Simulation summary

[PBEsol] CaB2C2 (I4/mcm): calculated band gap = 0.38 eV
[PBEsol] beta-Al2TiO5 (Cmcm), +0.75% biaxial strain in the (100) plane (remark: without LO-TO splitting): highest zone-center phonon frequency = 859 cm-1
[LDA] H6O2ICl (R3m), -3% biaxial strain in the (0001) plane (remark: doubtful: it relaxed to a cell whose proportions differ from the given one's by over 8%): lowest optical phonon at the zone centre (negative if imaginary) = 76.40 cm⁻¹
[HSE12s] stannite-type Ag2ZnGeS4: mean electron effective mass = 0.21 m_e
[PBEsol] VRu2 (Immm): lowest optical phonon at the zone centre (negative if imaginary) = 85.74 cm⁻¹
[LAK] TiHfNiAu (P4mm): density of states within about 0.2 eV of the Fermi level = 0.646 states/eV per atom, mean Fermi velocity = 3.306 10⁵ m/s
[MACE-MPA-0 (machine-learned potential)] Hg4SeTe3 (P3m1) (remark: without LO-TO splitting): highest zone-center phonon frequency = 148 cm-1
[PET-OMAD-S (machine-learned potential)] In3Ga2AsSb4 (R3m), -0.75% uniaxial strain along [0001]: lowest optical phonon at the zone centre (negative if imaginary) = 25.95 cm⁻¹